Calculated properties

## interstitial H in amorphous In-Ga oxide (In:Ga = 1:5), 180-atom sample no. 3, Fermi level at the conduction band minimum, against ½H2
HISS results
remark: a learned potential made the glass; not checked against measurements; includes a lasting rearrangement of the glass
formation energy at the most stable site (charge -1, as a hydroxyl beside two trapped electrons): 0.12 eV

## amorphous In-Zn mixed oxide with a molar In-to-Zn ratio of 1:2, H atom (neighbours Zn at 1.78 Å (which has 3 O), In at 1.93 Å (4 O), In at 2.17 Å (5 O); nearest O at 2.75 and 2.77 Å) at an O vacancy holding two H (charge 0; as two H on metals; the missing O was bonded to 2 In and 2 Zn; nearest metals Zn at 1.9 Å, In at 2.1 Å, In at 2.2 Å, Zn at 3.0 Å and Zn at 3.3 Å)
LAK on r2SCAN geometries results
remark: such values missed their lab check, which had only other elements; a learned potential made the glass
quadrupole coupling C_Q of ²H: 0.043 MHz
field-gradient asymmetry η: 0.85

## amorphous In-Zn mixed oxide with a molar In-to-Zn ratio of 1:3, Zn atom (bonded to 4 O; 3.70 Å from the defect) at an O vacancy (charge +2; the missing O was bonded to 4 Zn; nearest metals Zn at 2.4 Å, Zn at 2.5 Å, Zn at 2.5 Å, Zn at 2.6 Å and Zn at 2.8 Å)
r²SCAN results
remark: not checked against measurements; a learned potential made the glass; without the cell's charged background, about 0.2 eV higher per unit of positive charge; with the core hole its sign may differ
initial-state Zn 1s binding-energy shift (relative to its element's mean in the defect-free film): -0.44 eV
initial-state Zn 1s binding-energy shift (relative to the same atom without the defect): 0.05 eV

## gas-phase reaction PCl5 → PCl4 + Cl
r2SCAN-D4//PBE0-D3(BJ) results
bond dissociation enthalpy at 298 K: 218.5 kJ/mol